DFT results

[B2GP-PLYP-D3(BJ)//ωB97X-D3(BJ)] gas-phase dissociation PH(tBu) → PH + tBu (remark: not checked against measurements): bond dissociation energy at 0 K = 2.53 eV
[DD-r2SCAN + one-dimensional multiphonon theory with HSE06 coupling] 4H-carborundum (P6₃mc), silicon divacancy (Vac_{Si}–Vac_{Si}), on the hexagonal site of Si and the quasi-cubic site of Si, net spin 6 μB at charge -2 and 5 μB at charge -3, in a metastable form at charge -2 and -3 (remark: the same atoms are lower as another defect; the pair isn't bound at some charges; from an extrapolated curve; such values missed their lab check badly, and real capture can be far faster): σn(T = 300 K) for direct multiphonon capture of an electron at a defect of charge -2 = 5.8e-20 cm²
[RPBE + defect scattering theory] dinickel silicide (Pnma), phosphorus atom occupying a nickel lattice site (P_{Ni}), the 4c Ni site whose nearest neighbor is Si at 2.32 Å (remark: not checked against measurements): Tr(Δρ0)/(3c) (c → 0) = 28.5 μΩ cm per at.%
[r2SCAN+rVV10 on r2SCAN geometries] clean Pt(111), one impact of a neutral 14.3 eV Xe atom, incident at 45° from the normal, on a line that passes 1.59 Å from Pt at the top and 1.69 Å from Pt at the top, slab at 0 K, at the moment of the greatest force on the projectile (remark: not checked against measurements; one trajectory, not a mean): potential energy V (zero for the slab at rest with the projectile far away) = 4.16 eV
[r2SCAN ΔSCF on r2SCAN+rVV10 geometries] O-covered Mo(110) (0.50 ML, threefold sites, 2×1), C atom (bonded to 3 H and N; one of 3 alike) of intact adsorbed NMe3, coverage 0.89 per nm² (remark: its lab check passed, but had no case like this): carbon 1s electron binding energy below the Fermi level after calibration against a single experimental peak = 285.50 eV
[GGA-PBEsol] w-ZnO:Be with Be at 25% of cation sites, stress-free, one quasi-random Zn36Be12O48 cell, single domain (remark: the same calculation in r2SCAN+rVV10 missed its lab check; functionals disagree widely): piezoelectric strain constant d33 = 7.9 pm/V, d33,f with in-plane substrate clamping, along c = 4.34 pm/V
[ωB97M-V//ωB97X-D3(BJ)] gas-phase ion-pair formation e⁻ + SiMe(OEt)3 → SiMe(OEt)2⁺ + OEt⁻ + e⁻ (remark: not checked against measurements): thermodynamic threshold (T = 0 K) = 9.34 eV
[rev-vdW-DF2//r2SCAN+rVV10] clean Cu(111), reaction C2F3O2* → CF3* + CO2 at a full inhibitor layer of CF3COOH (bound by CF3COOH → C2O2F3* + ½ H2; 6.1 per nm²), 1.48 nm² cell (remark: r2SCAN+rVV10 missed its lab check on layers' densities and losses; other bonds change too; the gaseous product is hardly bound there): ΔEr (products adsorbed on the surface) = 2.15 eV
[GGA-PBEsol] La-doped layered hexagonal Al₀.₇₅Sc₀.₂₅N (16.7% of cation sites, layers held flat), stress-free, one quasi-random Al28Sc12La8N48 cell (remark: not checked against measurements): a-axis lattice constant = 3.569 Å, unit-cell parameter c = 4.484 Å
[optB88-vdW//rev-vdW-DF2] CH₃CH₂CH₂C* → CH₃CH₂CHC* + H* on the Si-terminated CoSi₂(111) surface (remark: not checked against measurements): ΔE_rxn (species adsorbed separately) = -0.09 eV
[RPBE] Σ3 (112)[1-10] symmetric tilt CSL boundary in CsCl-type RhAl with Al substituted by Rh, one antisite atom per 0.87 nm² (remark: not checked against measurements): E_seg at the most stable segregation site, relative to a substitutional site in bulk RhAl (negative if bound) = -0.88 eV
[TASK on r2SCAN geometries] SiGe (F-43m) with a substitutional antimony concentration of 1.5×10²¹ cm⁻³ (6.25% of the germanium sublattice), ordered alloy, periodic array of neutral dopants, at the undoped r2SCAN lattice, no spin-orbit coupling (remark: the same calculation in HSE06 missed its lab check; the sampled k-points may miss some valleys): optical effective mass for the same electron doping modelled by a uniform neutralising background instead of dopants = 0.380 m₀, unscreened plasma energy Ep of the undoped host with an equal conduction-electron density on a uniform positive background = 2.31 eV
[PBE0-D3(BJ)//ωB97X-D3(BJ)] gas-phase dissociative ionization e⁻ + TeCl(OMe) → Te(OMe)⁺ + Cl + 2 e⁻ (remark: not checked against measurements): thermodynamic threshold (T = 0 K) = 11.06 eV
[r2SCAN ΔSCF] InGaZnO₄ (amorphous), Ga atom (with a share of the trapped electrons; neighbours O at 1.84, 1.90 and 1.99 Å; nearest metal Zn at 2.51 Å; 1.69 Å from the defect) at an O vacancy (charge 0; the missing O was bonded to 1 In, 1 Ga and 2 Zn; nearest metals Ga at 1.7 Å, Zn at 1.8 Å, Zn at 2.3 Å, In at 2.4 Å and Zn at 3.2 Å) (remark: not checked against measurements; a learned potential made the glass): Ga 2p core-level shift (CLS) from the mean Ga binding energy in the pristine film = -0.92 eV
[GGA-PBEsol] wurtzite-type GaN with lithium substituted on 12.5% and tantalum on 12.5% of the cation sites, stress-free, one quasi-random Ga36Li6Ta6N48 cell (remark: not checked against measurements; the gap is narrow, which makes responses unsure): ε11^S (static, ⊥ c) = 12.47, c-axis static dielectric constant, strain-clamped = 23.38
[unimolecular rate theory on PBE0-D3(BJ)] gaseous AlCpCl2, 10 Pa in 100 Pa of N2 (remark: the same calculation in ωB97M-V missed its lab check on main-group rates): log10 of the upper limit to the total single-step unimolecular decomposition rate in s⁻¹ at 100 °C = -27.0, log10 of the upper limit to the total single-step unimolecular decomposition rate in s⁻¹ at 200 °C = -17.3, log10 of the upper limit to the total single-step unimolecular decomposition rate in s⁻¹ at 300 °C = -10.9, log10 of the upper limit to the total single-step unimolecular decomposition rate in s⁻¹ at 400 °C = -6.5, conservative (lower-bound) decomposition temperature, total one-step unimolecular rate of 0.01 s⁻¹ = 545 °C